Computed values

tetragonal CaCdSi2O6 in P4/mmm, #123, SL with (m, n) = (1, 1) by DFT-PBEsol => computed band-gap energy 2.31 eV
orthorhombic Pb2CdSe3 in Immm, #71 by LC-ωPBE+SOC => computed band-gap energy 4.25 eV
orthorhombic CoNiPt2 in Pmmm, #47, SL with (m, n) = (4, 4) by PBEsol+DMFT => computed band-gap energy 0.00 eV
tetragonal HfTiInAl in P4mm, #99 by HSE12s+SOC => computed band-gap energy 0.00 eV
CuAgC4N6 in C2/m, 1 + 1 superlattice by r2SCAN+D3(BJ) => computed band-gap energy 2.49 eV
tetragonal CdPbAsP in P-4, #81, SL with (m, n) = (2, 2) by DFT-HSE06 => computed band-gap energy 0.00 eV
trigonal ordered Mo0.5W0.5O3 in P3, #143, SL with (m, n) = (1, 1) by DD-r2SCANH => computed band-gap energy 3.93 eV
tetragonal Ir4Rh in I4/m, #87 by DFT-r2SCAN => computed band-gap energy 0.00 eV